Calculated properties

Within r2SCAN0, Cs4Au2AsBi in Amm2 is found to have a computed largest E<sub>g</sub> near the Fermi energy of 2.396 eV and a computed electronic gap between occupied and empty levels of 2.396 eV.